Crystal; Space group; Case; observed; Theory; Remark; Result
BiMgLi; Cmmm, #65; (310)-oriented surface; -; DFT (r2SCAN); perhaps lowered by a distortion; E_surf 0.19 J m⁻²
Zn3As2; P-1, #2; -; Zn3As2 (α): band gap = 0.93 eV (298 K); hybrid DFT (HSE06); -; calculated E_g 0.87 eV
Bi4Te; P-3m1, #164; -; -; DFT (PBEsol); -; volume per atom 34.1 Å^3/atom
AlTa3O6; P63/mcm; -; -; DFT (r2SCAN); -; "density 10.16 g/cm3; crystal binding energy relative to isolated atoms 7.14 eV per atom"
Zn5V3Nb2Ti2; P-6m2, #187; -; -; DFT (PBEsol); -; volume per atom 14.5 Å^3/atom
CdAl2SiN4; Pnma; -; -; r2SCAN+rVV10; -; maximum directional lattice thermal conductivity at 300 K from the Boltzmann transport equation with r2SCAN 41.68 W/mK
La3BiO7; Cmcm; -; -; DFT (r2SCAN); -; "density 7.09 g/cm3; formation energy with respect to competing phases 10 meV/atom; crystal binding energy relative to isolated atoms 6.01 eV per atom"
CoMn2; P-3m1, #164; -; -; DFT (r2SCAN); -; compression modulus 108 GPa
Cu2AsO4; Pnma, #62; -; -; r2SCAN+U; -; density 5.75 g/cm3
NbSnBaRbO6; F-43m, #216; temperature: 300; -; Boltzmann equation in r2SCAN; -; "r²SCAN-calculated mean κ_ph at 300 K 9.2 W/mK; minimum principal component of κ_ph(300 K) from the BTE at the r²SCAN level 9.23 W/mK; max-to-min anisotropy ratio of the phonon thermal conductivity at 300 K from r²SCAN BTE calculations 1.00; average phonon linewidth-to-frequency ratio at 300 K from the Boltzmann transport equation with r2SCAN 1.70 %; ratio of coherence conductivity κ_c to total lattice thermal conductivity κ_L at 300 K (BTE with the r2SCAN functional) 4.00 %"
Ti2NiO5; C2/c, #15; -; -; DFT (r2SCAN); -; heat of formation -2.79 eV per atom
InMg6LiO8; Fm-3m, #225; -; -; r2SCANh; -; "density 4.28 g/cm3; formation energy with respect to competing phases 31 meV/atom"
Ti3Nb2C3N2; R3m; -; -; r2SCAN with the coupling to phonons; -; Sommerfeld coefficient γ (r2SCAN, SOC-corrected where applicable) 3.54 mJ/(mol K²)
Mn2Cr3Li13Si10HF10; P4mm, #99; -; -; DFT (r2SCAN); -; volume per atom 9.9 Å^3/atom
Na4NiO3; Cc; temperature: 300; -; Boltzmann equation in r2SCAN+U; -; "r2SCAN+U BTE mode-averaged phonon linewidth normalized by frequency at 300 K 4.70 %; proportion of κ_lat due to intermode phonon tunnelling at 300 K (Boltzmann transport, r²SCAN+U) 38.00 %"
YBa2O4; I4/mmm, #139; (103)-oriented surface, another cut; -; DFT (r2SCAN); -; E_surf 0.88 J m⁻²
CuNaO2; Cmcm, #63; -; -; r2SCAN+U; -; "shear elastic modulus 26 GPa; modulus of elasticity in tension 68 GPa"
Sc2Ca4O5; P-3m1, #164; -; -; DFT (r2SCAN); -; "smallest eigenvalue of the plasma frequency tensor 0.95 eV; intermediate-to-maximum principal plasma frequency ratio 1; solar absorptance α_s (flat surface) 44 %; daylight transmittance at a film thickness of 200 nm 0.00 %; −ε′/ε″ (555 nm) 0.99; optical reflectivity at a wavelength of 555 nm 53 %"
La6Mg2P3S4; R-3m; -; -; r2SCAN+rVV10; -; "smallest eigenvalue of the plasma frequency tensor 0.97 eV; intermediate-to-maximum principal plasma frequency ratio 1; solar absorptance α_s (flat surface) 52 %; daylight transmittance at a film thickness of 200 nm 6 %; −ε′/ε″ (555 nm) 0.00; optical reflectivity at a wavelength of 555 nm 13 %"
GaBaSi5; Pnma, #62; -; -; DFT (PBEsol); -; heat of formation -0.24 eV per atom
Al3Si10P3; Pmm2, #25; carriers: holes; -; a thermal average over PBEsol's bands (fitted to HSE06's, with spin-orbit coupling); -; valence-band conductivity effective mass based on HSE06 bands 0.381 mₑ
TaAgO3; R-3c, #167; -; TaAgO3 (perovskite type): density = 9.244 g/cm³ (X-ray cell volume); DFT (r2SCAN); -; "density 9.23 g/cm3; formation energy with respect to competing phases -1 meV/atom; crystal binding energy relative to isolated atoms 6.10 eV per atom"
Ta2Sr3O8; I41/a, #88; (100)-oriented surface; -; DFT (r2SCAN); -; E_surf 0.86 J m⁻²
Ga2NiCu5S8; P-42m, #111; -; -; DFT (r2SCAN); -; "shear elastic modulus 32 GPa; modulus of elasticity in tension 85 GPa"